Calculated properties

NbInCs2S4 in I-42m / r2SCAN+rVV10 / density 3.86 g cm⁻³ / E_hull (compound itself excluded from the hull) 134 meV atom⁻¹ / cohesive energy per atom 4.12 eV/atom
GaInSiO4 in P6_3, spin-paired calculation / r2SCAN / density 4.25 g cm⁻³ / cohesive energy per atom 5.20 eV/atom